Simulation summary

PBEsol run on La2Al2I(11-20) surface (space group P63/mmc), 8.7 Å slab finished: density of states N(E) averaged over approximately EF ± 0.2 eV = 0.772 states/eV per atom
r2SCAN run on Ti3MoAl8 (space group Amm2) finished: lattice constant a = 7.888 angstrom, b = 3.890 angstrom, unit-cell edge length c = 12.11 angstrom
PBEsol run on Li4Ag2InBi (space group R3m), neutral V(Ag) center (next to 1 Bi, 3 In and 10 Li), 32-atom simulation cell finished: density of states N(E) averaged over approximately EF ± 0.4 eV = 0.270 states/eV per atom
LDA run on KMgScN2 (space group P-4m2), Bi substituting for Mg, 1 in 8 (remark: doubtful: it includes the strain energy of another functional's geometry) finished: substitution energy = 3.5 eV
PBE run on Hg2MgSeTe2 (space group I-4m2) finished: atomic volume = 34 A^3/atom
SevenNet-0 (machine-learned potential) run on Li3LaCSe(11-20) surface (space group P3m1), 4.0 Å slab finished: surface energy = 0.4 J/m²
PBE run on GeSi2(100) surface (space group C2/m), H-terminated 17.7 Å slab finished: ionisation energy = 4.5 eV
PBEsol run on Hf2ZrCN2 (space group I4mm), (110) surface, 4.5 Å film finished: workfunction = 2.7 eV